Calculated properties

crystal; symmetry; case; functional; remark; base-10 logarithm of the number of vacancies per host atom needed to bind half of the carbon atoms at 100 °C; base-10 logarithm of the number of vacancies per host atom needed to bind half of the carbon atoms at 400 °C; base-10 logarithm of the number of vacancies per host atom needed to bind half of the carbon atoms at 800 °C
intermetallic NiAl; #221; C trapped at a vacancy of Al; r²SCAN+rVV10 on rescaled r²SCAN geometries; "not checked against measurements; the lone vacancy reconstructs, with one Ni atom moved from its own site to a site of Al"; -18.2; -10.1; -6.4
PtAl2; Fm-3m; C trapped at a vacancy of Al; RPBE on rescaled r²SCAN geometries; "not checked against measurements; a lower, broken-up form of the interstitial isn't counted"; -13.1; -7.7; -5.2